First-principles data

With r2SCAN+rVV10 with HSE06 band edges, we obtain for an orthorhombic Ca3Ti2O7(110)/hexagonal ZnO(10-10) heterostructure, coincidence cell 2 a hole barrier from the film into the substrate of -0.880 eV and an electron barrier from the substrate into the film of 0.631 eV.